Task: estimate the PBEsol ΔSCF on r2SCAN+rVV10 geometries result for a C atom (bonded to 3 H and C; one of 2 alike) of intact adsorbed SiH3(NEt2) on OH-terminated amorphous Al2O3 (7.2 OH nm⁻²) (adsorbed at a surface density of 0.90 × 10¹⁴ per cm²) (remark: not checked against measurements; one small patch, and a learned potential made the glass; the surface is metastable, as it has a lower form).
Answer: core-level C 1s binding-energy shift (relative to C bonded to 3 H and C in gaseous SiH3(NEt2)) -0.38 eV

Task: estimate the PBEsol ΔSCF on r2SCAN+rVV10 geometries result for a C atom (bonded to 3 H and C) of intact adsorbed EtCOOH on bare NiSi(010), in the setting Pnma, whose b is the shortest axis (coverage 0.89 per nm²) (remark: not checked against measurements; the thin slab distorts; the surface is metastable, as it has a lower form; at best metastable, as a reacted form is lower; a bond of the surface opens).
Answer: C 1s BE shift referenced to C with 3 H and one C as bonded neighbours in propanoic acid vapour, after addition of the adsorbate-free substrate's work function -1.83 eV

Q: What does r2SCAN ΔSCF on r2SCAN+rVV10 geometries give for a C atom (in C3H9OSi; bonded to 3 H and Si; one of 2 alike) of the adsorbed product of the step O-SiMe3* + H2O2 → O-SiMe2(OMe)* + H2O (earlier: SiMe3(NMe2) binds at O-H and loses NMe2 as HNMe2) on α-cristobalite SiO2(101) with 4.9 single silanols per nm² (coverage 0.61 per nm²) (remark: not checked against measurements; the product may have lower forms)?
A: The binding-energy offset of the C 1s XPS peak from that of C bonded to 3 H and one Si in gas-phase N-(trimethylsilyl)dimethylamine is 0.17 eV, the initial-state contribution to the C 1s core-level shift relative to C bonded to 3 H and Si in gas-phase SiMe3(NMe2) is 0.69 eV and the C 1s final-state shift relative to C bonded to 3 H and Si in gas-phase DMATMS is -0.52 eV.

Q: What does HSE06 ΔSCF on r2SCAN+rVV10 geometries give for a C atom (bonded to 2 H, C and S) of intact adsorbed EtSH on aminated m-HfO2(001) with 3.8 bridging NH2/nm² and 3.8 bridging OH/nm² (adsorbed at a surface density of 0.95 × 10¹⁴ per cm²) (remark: not checked against measurements; the surface is metastable, as it has a lower form)?
A: The core-level C 1s binding-energy shift (relative to C bonded to 2 H, C and S in gaseous EtSH) is -0.82 eV.

Task: estimate the r2SCAN ΔSCF on r2SCAN+rVV10 geometries result for a C atom (bonded to 2 H, N and C; C-N 1.46 Å, C-C 1.51 Å; one of 2 alike) of intact adsorbed NEt3 on Ru(0001), with a quarter layer of O in hcp hollows (2×2) (coverage 0.99 per nm²) (remark: not checked against measurements).
Answer: core-level C 1s binding-energy shift (relative to C bonded to 2 H, N and C in gaseous NEt3, after adding the adsorbate-free surface's work function) -0.48 eV, initial-state part of the C 1s shift (relative to C bonded to 2 H, N and C in gaseous NEt3, after adding the adsorbate-free surface's work function) 1.37 eV and final-state (screening) part of the C 1s shift (relative to C bonded to 2 H, N and C in gaseous NEt3, after adding the adsorbate-free surface's work function) -1.85 eV

Q: What does PBEsol ΔSCF on r2SCAN+rVV10 geometries give for a C atom (bonded to 3 F and C; one of 2 alike) of intact adsorbed hexafluoroacetylacetone (enol) on bare (100) face of TiN (adsorbed at a surface density of 0.86 × 10¹⁴ per cm²) (remark: not checked against measurements; at best metastable, as a reacted form is lower)?
A: The core-level C 1s binding-energy shift (relative to C bonded to 3 F and C in gaseous Hhfac, 1.34, 1.34, 1.34 and 1.52 Å from its heavy neighbours, after adding the adsorbate-free surface's work function) is -4.14 eV.

Q: What does PBEsol ΔSCF on r2SCAN+rVV10 geometries give for a C atom (in C8H10O2Ru; bonded to 3 C and Ru; one of 2 alike) of reacted tricarbonyl(2,3-dimethylbutadiene)ruthenium (split into C8H10O2Ru (on Al and Ru) and CO (on Ru)) on bare (110) face of RuAl (adsorbed at a surface density of 1.00 × 10¹⁴ per cm²) (remark: not checked against measurements; other products may be lower; a charge-transfer final state, so the main line may lie higher)?
A: The core-level C 1s binding-energy shift (relative to C bonded to 3 C and Ru in gaseous Ru(dmbd)(CO)3, after adding the adsorbate-free surface's work function) is -1.85 eV.

Q: What does PBEsol ΔSCF on r2SCAN+rVV10 geometries give for a C atom (bonded to H and C, and to 2 Ir of the surface; one of 2 alike) of intact adsorbed C2H2 on pristine iridium (111) substrate (adsorbed at a surface density of 0.98 × 10¹⁴ per cm²) (remark: not checked against measurements)?
A: The C 1s binding energy shift vs. C bound to H and C in gaseous C2H2, after adding the work function of the adsorbate-free surface is -1.95 eV.

Task: estimate the HSE06 ΔSCF result for a C atom (bonded to 1 C at 1.57 Å and 3 Si at 1.94 to 1.95 Å; 1.7 Å from the defect's centre; 3.2 Å into the 4H-SiC from the interface at the C face (000-1) of 4H-SiC) at a Si vacancy (charge +1; spin moment 1 μB; 3.9 Å into the 4H-SiC from the interface at the C face (000-1) of 4H-SiC) in a stack of model 4 of SiO2 on polar 4H-SiC surfaces (remark: atoms' shifts narrowly missed their lab check; one small model of the interface; the mean of any spin-split line; atoms move off their sites).
Answer: defect-induced shift in the C 1s binding energy of the same atom 1.07 eV

Task: estimate the PBEsol ΔSCF on r2SCAN+rVV10 geometries result for a C atom (bonded to 3 H and C; one of 3 alike) of intact adsorbed AlEt3 on pristine molybdenum (110) substrate (adsorbed at a surface density of 0.89 × 10¹⁴ per cm²) (remark: not checked against measurements; at best metastable, as a reacted form is lower).
Answer: core-level C 1s binding-energy shift (relative to C bonded to 3 H and C in gaseous AlEt3, after adding the adsorbate-free surface's work function) -1.08 eV

Q: What does RPBE ΔSCF on r2SCAN+rVV10 geometries give for a C atom (in C2H6Si; bonded to 3 H and Si; one of 2 alike) of reacted SiMe3Cl (split into C2H6Si (on Co), CH3 (on Co) and Cl (on Co)) on bare Co(0001) (coverage 1.19 per nm²) (remark: not checked against measurements; other products may be lower)?
A: The ΔBE(C 1s) vs. C bonded to 3 H and Si in Me3SiCl(g) after adding Φ of the adsorbate-free surface is -1.56 eV.

Q: What does r2SCAN ΔSCF on r2SCAN+rVV10 geometries give for a C atom (in C5H5Ru; bonded to H, 2 C and Ru; one of 5 alike) of the adsorbed product of the step RuCp2 → Ru(C5H5)* + C5H5* on pristine tungsten (110) substrate (adsorbed at a surface density of 0.88 × 10¹⁴ per cm²) (remark: not checked against measurements; the product may have lower forms)?
A: The E_B(C 1s) + Φ(adsorbate-free surface) − E_B(C 1s, C bonded to H, 2 C and Ru in RuCp2 gas) is -0.86 eV, the initial-state part of the C 1s shift (relative to C bonded to H, 2 C and Ru in gaseous RuCp2, after adding the adsorbate-free surface's work function) is 1.18 eV and the final-state (screening) part of the C 1s shift (relative to C bonded to H, 2 C and Ru in gaseous RuCp2, after adding the adsorbate-free surface's work function) is -2.04 eV.

Task: estimate the PBEsol ΔSCF on r2SCAN+rVV10 geometries result for a C atom (in C6H15O3Si; bonded to 3 H and C; one of 3 alike) of reacted Si(OEt)4 (split into C6H15O3Si (on Si) and C2H5O (on Si)) on bare Si(100) slab with p(2×2) dimer buckling (adsorbed at a surface density of 0.85 × 10¹⁴ per cm²) (remark: not checked against measurements; other products may be lower).
Answer: core-level C 1s binding-energy shift (relative to C bonded to 3 H and C in gaseous Si(OEt)4) -0.34 eV

Task: estimate the HSE06 ΔSCF on r2SCAN+rVV10 geometries result for a C atom (bonded to 3 H and O; one of 4 alike) of intact adsorbed Hf(OMe)4 on (0001) surface of 4H-SiC with every top-layer Si atom terminated by a single OH (adsorbed at a surface density of 1.02 × 10¹⁴ per cm²) (remark: not checked against measurements; an idealized termination).
Answer: shift in carbon 1s binding energy from that of C bonded to 3 H and O in vapor-phase hafnium tetramethoxide -1.43 eV

Task: estimate the HSE06 ΔSCF on r2SCAN+rVV10 geometries result for a C atom (bonded to 2 N, and to Si of the surface) of intact adsorbed 1,3-dimethylimidazol-2-ylidene on H-terminated Si0.5Ge0.5(100)-(2×1) (one H per dimer atom) (adsorbed at a surface density of 0.82 × 10¹⁴ per cm²) (remark: not checked against measurements; one random arrangement of the alloy; at best metastable, as a reacted form is lower; a bond of the surface opens; less sure, as electrons probably drifted into a level that the hole pulls down).
Answer: core-level C 1s binding-energy shift (relative to C bonded to 2 N in gaseous IMe) 1.73 eV

Task: estimate the PBEsol ΔSCF on r2SCAN geometries result for the Si_C–H_i center in cubic diamond (C) (charge +1, atom: C with 3 C at 1.52 Å and 1 Si at 1.72 Å, 1.7 Å from the defect) (remark: such values missed their lab check).
Answer: binding-energy shift of the C 1s photoemission peak from its position in the defect-free material -0.48 eV